DFT results

Compound	Space group	Method	Absolute difference between majority- and minority-spin VBM energies [eV]	Energy separation between the spin-up and spin-down conduction band minima [eV]
triclinic Y11Gd5O24	P1	DFT-r2SCAN	0.08	0.02
triclinic Co2Fe3VP6O24	P1	r²SCAN+U	0.18	0.00
monoclinic ScCeRb2Se4	P2/m	r²SCAN+rVV10	1.46	0.05
triclinic Ti2K5F12	P1	r²SCAN+U	4.60	0.01
hexagonal EuRb3Si2O7	P63/mmc	DFT-r2SCAN	0.20	3.53
triclinic AmH6S4O16	P-1	r²SCAN+rVV10	5.39	0.22
triclinic C16H24CoN2O14S2	P-1	r²SCAN+rVV10	0.59	0.00
tetragonal VCs2IBr5	I4mm	r²SCAN+U+rVV10	0.01	0.99